DFT results

2H-AlN, silver at the aluminum position, charge +1, spin 3/2, about C3v symmetry, nucleus: N with 3 Al at 1.89 Å and 1 Ag at 2.13 Å, 2.13 Å from the atom with the most spin
functional: DD-PBE0 on HSE06 geometries
isotropic ¹⁴N hyperfine coupling a: 5.76 MHz
axial ¹⁴N hyperfine coupling b (A∥ = a + 2b): 6.74 MHz
quadrupole coupling eQVzz/h of ¹⁴N: 3.88 MHz
net spin on the atom (in its Voronoi cell): 0.458 electrons